DFT results

Crystal  Symmetry  Functional  Remark  Formation energy [eV/atom]
RuPt2Cd  P4/mmm  optPBE-vdW  -  -0.07
KLiNb2O6  R3m  r2SCAN+D3(BJ)-ATM  -  -2.75
tetragonal Rh2PtIn  I4/mmm  HSE06  doubtful: it includes the strain energy of another functional's geometry  -0.32
CaMg2NSb  P4/mmm  HSE06  -  -0.83
tetragonal AgHg2InS4  I-42m  r2SCAN+SOC  -  -0.42
tetragonal InNiSn  P4_2/mmc  PET-OMat-S (machine-learned potential)  -  -0.02
tetragonal CaAuZn2Pb  I4mm  MACE-MPA-0 (machine-learned potential)  -  -0.33
tetragonal In3Ga2AlSb6  P-4m2  PET-OMat-S (machine-learned potential)  -  -0.11
monoclinic SrCaMgTeO6  Cm  HSE06  -  -2.34
monoclinic Ba4Hg2BiAsSb2  Pm  MS0  doubtful: it includes the strain energy of another functional's geometry  -0.91
tetragonal CoCuAl2  P4/mmm  LDA  -  -0.44
Ca3SeC3  Cmmm  r²SCAN  -  -0.78